Computed values

a-La2O3–ZrO2 (37.9 mol% La2O3, 62.1 mol% ZrO2) | r²SCAN+rVV10 (remark: a learned potential made the glass) | density: 5.939 g/cm³ | Young's modulus: 107 GPa | mean coordination of the cations: 6.58 | mean bond length: 2.329 Å | formation energy: -3.72 eV/atom
a-B2O3–SiO2–BaO (46 mol% B2O3, 29.2 mol% SiO2, 24.8 mol% BaO) | r²SCAN (remark: a learned potential made the glass) | static dielectric constant: 6.12
a-Si0.71Al0.29OxNy (N/(N+O) = 0.61) | r²SCAN (remark: a learned potential made the glass) | static dielectric constant: 7.90
a-SiO2–Na2O–ZrO2 (81.1 mol% SiO2, 11.1 mol% Na2O, 7.8 mol% ZrO2) | r²SCAN+rVV10 (remark: a learned potential made the glass) | density: 2.588 g/cm³ | Young's modulus: 65.8 GPa | mean coordination of the cations: 4.42 | mean bond length: 1.872 Å | formation energy: -2.94 eV/atom
a-Si0.67Sr0.24B0.09OxNy (N/(N+O) = 0.2) | r²SCAN with HSE06's shift (remark: a learned potential made the glass) | calculated Tauc gap: 5.39 eV | refractive index at 633 nm: 1.643
amorphous Hf73Al27 oxynitride with 17% N | r²SCAN with HSE06's shift (remark: a learned potential made the glass) | calculated Tauc gap: 4.31 eV | refractive index at 633 nm: 2.140
a-HfO2–Ta2O5–Sc2O3–TiO2 (75.6 mol% HfO2, 12.2 mol% Ta2O5, 4.1 mol% Sc2O3, 8.1 mol% TiO2) | r²SCAN (remark: a learned potential made the glass) | static dielectric constant: 21.2
a-Mg0.5Si0.5O1.37N0.09 | HSE06 (remark: a learned potential made the glass) | calculated gap with tail states: 4.70 eV
amorphous Zr54Hf27Ti19 oxide | r²SCAN (remark: a learned potential made the glass) | static dielectric constant: 22.0
amorphous Ge9As5In5Se81 | r²SCAN+rVV10 (remark: a learned potential made the glass) | density: 4.400 g/cm³ | Young's modulus: 15.3 GPa | mean coordination: 2.42 | mean bond length: 2.433 Å | formation energy: -0.0786 eV/atom
a-Ga23Te77 (at.%) | r²SCAN+rVV10 (remark: a learned potential made the glass) | density: 5.462 g/cm³ | Young's modulus: 22.4 GPa | mean coordination: 2.85 | mean bond length: 2.728 Å | formation energy: -0.120 eV/atom
a-Ge43Te36Se21 (at.%) | r²SCAN+rVV10 (remark: a learned potential made the glass) | density: 5.153 g/cm³ | Young's modulus: 25.5 GPa | mean coordination: 2.85 | mean bond length: 2.596 Å | formation energy: -0.0267 eV/atom
a-ZnO–Ga2O3 (85.7 mol% ZnO, 14.3 mol% Ga2O3) | r²SCAN+rVV10 (remark: a learned potential made the glass) | density: 5.410 g/cm³ | Young's modulus: 93.1 GPa | mean coordination of the cations: 4.22 | mean bond length: 1.957 Å | formation energy: -1.67 eV/atom
a-Ge23Sb42Te35 (at.%) | r²SCAN (remark: a learned potential made the glass) | static dielectric constant: 37.0
a-La2O3–SiO2–Y2O3 (27.5 mol% La2O3, 55.1 mol% SiO2, 17.4 mol% Y2O3) | a learned potential | density: 4.763 g/cm³ | number density: 68.99 atoms/nm³ | mean coordination of the cations: 5.912
amorphous Hf54Al28La18 oxide | r²SCAN+rVV10 (remark: a learned potential made the glass) | density: 7.286 g/cm³ | Young's modulus: 130 GPa | mean coordination of the cations: 5.91 | mean bond length: 2.121 Å | formation energy: -3.61 eV/atom
a-La2O3–Y2O3 (50 mol% La2O3, 50 mol% Y2O3) | r²SCAN (remark: a learned potential made the glass) | static dielectric constant: 21.9
a-La2O3–HfO2 (43.9 mol% La2O3, 56.1 mol% HfO2) | r²SCAN+rVV10 (remark: a learned potential made the glass) | density: 7.340 g/cm³ | Young's modulus: 100 GPa | mean coordination of the cations: 6.49 | mean bond length: 2.341 Å | formation energy: -3.75 eV/atom
a-SnO2–In2O3–HfO2 (72.4 mol% SnO2, 14.9 mol% In2O3, 12.6 mol% HfO2) | r²SCAN+rVV10 (remark: a learned potential made the glass) | density: 6.925 g/cm³ | Young's modulus: 119 GPa | mean coordination of the cations: 5.86 | mean bond length: 2.095 Å | formation energy: -1.97 eV/atom
a-Ta2O5–Y2O3–HfO2 (38.2 mol% Ta2O5, 24.4 mol% Y2O3, 37.4 mol% HfO2) | r²SCAN with HSE06's shift (remark: a learned potential made the glass) | calculated Tauc gap: 4.91 eV | refractive index at 633 nm: 2.085
a-Ta2O5–HfO2 (60 mol% Ta2O5, 40 mol% HfO2) | r²SCAN+rVV10 (remark: a learned potential made the glass) | density: 8.036 g/cm³ | Young's modulus: 107 GPa | mean coordination of the cations: 5.93 | mean bond length: 2.011 Å | formation energy: -3.19 eV/atom
a-SiO2–La2O3 (91.3 mol% SiO2, 8.7 mol% La2O3) | r²SCAN (remark: a learned potential made the glass) | calculated gap with tail states: 4.65 eV
a-Al2O3–SiO2 (37.9 mol% Al2O3, 62.1 mol% SiO2) | a learned potential | density: 2.545 g/cm³ | number density: 75.82 atoms/nm³ | mean coordination of the cations: 4.186
a-S80Sb20 | r²SCAN+rVV10 (remark: a learned potential made the glass) | density: 3.058 g/cm³ | Young's modulus: 14.7 GPa | mean bond length: 2.308 Å | formation energy: -0.0333 eV/atom